{"compound": "ScAl", "space_group": "Pm-3m", "system": "Scᵢ, having pushed one Al off its site", "method": "PBEsol", "remark": "may depend on the cell's size; it's magnetic in only some functionals", "local magnetic moment of the Sc defect atom along the cell's [μB]": 0.00}